PBEsol predicts that Se substituting for S (site 1 of 2) in Ba2CaB2S6 in C2/m (1 in 18) has a substitution energy of 0.53 eV. optB88-vdW gives Pt substituting for Ni in PdCo2NiGe2 in P3m1 (1 in 6) (remark: doubtful: it includes the strain energy of another functional's geometry) a substitution energy of 0.17 eV. SOGGA predicts that Li_Mg in ordered Mg₀.₅Zn₀.₅Ag in Fm-3m, No. 225 (1 in 8) (remark: doubtful: it includes the strain energy of another functional's geometry) has a substitution energy of 0.00 eV. rVV10 predicts that Re substituting for Sn in 4H-SnS2 in P63mc (1 in 8) has a substitution energy of 0.51 eV. HSE06 gives Nb substituting for Ta in TaB in Cmcm (1 in 14) a substitution energy of 0.00 eV. HSE06 predicts that Br_Cl in BaH₂O₇Cl₂ in C2/c, No. 15 (1 in 4) has a substitution energy of 0.46 eV. r2SCAN gives Pt substituting for Pd (site 2 of 4) in Y2Pd9Te in P4/mmm (1 in 36) a substitution energy of -0.27 eV. PBEsol gives Zr_Ti in ordered Hf₀.₅Ti₀.₅Mn₂ in F-43m, No. 216 (1 in 4) a substitution energy of 0.25 eV. HSE06 gives Au_Mg in BaMgF₄ (barium magnesium fluoride) in Cmcm, No. 63 (1 in 4) a substitution energy of 9.03 eV. r2SCAN gives Hf_Ta (site 2 of 3) in ZrTaC₂ (zirconium tantalum carbide) in P3m1, No. 156 (1 in 9) (remark: doubtful) a substitution energy of -0.85 eV. PBEsol gives Mn_Cu in Ti₂Pt₂NiCuAl₂ in P-4m2, No. 115 (1 in 4) a substitution energy of -0.15 eV. BLYP gives P_O (5-fold site) in Ca₅Ir₃O₁₂ (calcium iridium oxide) in P-62m, No. 189 (1 in 24) (remark: doubtful: it includes the strain energy of another functional's geometry) a substitution energy of 5.42 eV. LDA predicts that Br substituting for O in Ag3NO3Se in R3c (1 in 12) (remark: doubtful: it includes the strain energy of another functional's geometry) has a substitution energy of 1.05 eV. HSE06 gives Mg_In in Th₂Pd₂In intermetallic in P4/mbm, No. 127 (1 in 6) a substitution energy of 0.79 eV. HSE06 gives Sn_In (site 2 of 3) in In₃GaAl₂As₆ (indium gallium aluminum arsenide) in Cm, No. 8 (1 in 9) (remark: doubtful: it includes the strain energy of another functional's geometry) a substitution energy of 1.45 eV. HSE06 predicts that O substituting for N (site 2 of 3) in YWN3 in Pm (1 in 21) (remark: doubtful: it includes the strain energy of another functional's geometry) has a substitution energy of -2.48 eV. PBEsol gives B_C in RbCuC₂ (rubidium copper carbide) in P4₂/mmc, No. 131 (1 in 16) (remark: doubtful) a substitution energy of 2.24 eV. HSE06 predicts that Re_W (next to 4 Mo and 4 W) in NbW₂Mo intermetallic in F-43m, No. 216 (1 in 16) has a substitution energy of -0.40 eV. WC gives Si_Zn in ZnWO₄ (zinc tungsten oxide) in P2/c, No. 13 (1 in 4) (remark: doubtful: it includes the strain energy of another functional's geometry) a substitution energy of 0.35 eV. PBEsol gives Pd_Rh in ZrRh₃B (zirconium rhodium boride) in Pm-3m, No. 221 (1 in 24) a substitution energy of 0.85 eV. HSE06 predicts that As_N in L-Mg₂NF (1 in 10) (remark: doubtful: two programs disagree under PBEsol) has a substitution energy of 2.82 eV. PBEsol predicts that Rh_Cd in stannite Cu₂CdGeSe₄ (1 in 5) has a substitution energy of 1.59 eV. MACE-MPA-0 (machine-learned potential) predicts that Sb_Te in BeZn₃Te₄ (beryllium zinc telluride) in I-42m, No. 121 (1 in 16) has a substitution energy of 1.33 eV. PET-OMat-S (machine-learned potential) gives Cu_Ge in A15 Cr₃Ge (1 in 8) a substitution energy of 1.60 eV. r2SCAN predicts that Cr substituting for Ge in CuInGeO4 in Cc (1 in 4) (remark: doubtful) has a substitution energy of -0.62 eV. HSE06 gives Ru_Cd in ilmenite CdSnO₃ in R-3, No. 148 (1 in 8) (remark: doubtful: it includes the strain energy of another functional's geometry) a substitution energy of 2.44 eV. r2SCAN predicts that Cd_Ga in SrMgZnGa₂ intermetallic in I-4m2, No. 119 (1 in 10) has a substitution energy of 0.60 eV. AM05 predicts that I_Se (site 4 of 6) in TeSe₃O in P1, No. 1 (1 in 18) (remark: doubtful: it includes the strain energy of another functional's geometry) has a substitution energy of 0.28 eV. HSE06 predicts that C_N (next to 3 Cr and 3 Ti) in CrTi₂ZrN₄ (chromium titanium zirconium nitride) in R3m, No. 160 (1 in 16) (remark: doubtful: it includes the strain energy of another functional's geometry) has a substitution energy of 1.42 eV. optB88-vdW gives Nb_Hf in Hf₂Cr₃Si (hafnium chromium silicide) in P6₃/mmc, No. 194 (1 in 12) (remark: doubtful: it includes the strain energy of another functional's geometry) a substitution energy of 0.05 eV. r²SCAN-L gives Pt_Pd (site 3 of 4) in TiPd₉Al₂ intermetallic in P4/mmm, No. 123 (1 in 36) (remark: doubtful: it includes the strain energy of another functional's geometry) a substitution energy of -0.14 eV. BEEF-vdW predicts that Bi_Po in Cs₂PoI₆ in Fm-3m, No. 225 (1 in 4) has a substitution energy of 0.05 eV.